DFT results

- transition state of phosphorus in-diffusion at the silicon-terminated NbSi₂(101̄2) surface, between the most stable adsorbed and absorbed (≤ 2.15 Å deep) states of P, at 1.0 atoms/nm²: rev-vdW-DF2 (remark: the saddle leads to a state with a displaced host atom) height of P above the clean surface's top atoms -1.41 Å, distance from P to the nearest Si 2.26 Å, distance from P to the nearest Nb 2.32 Å, Bader charge of P -1.24 e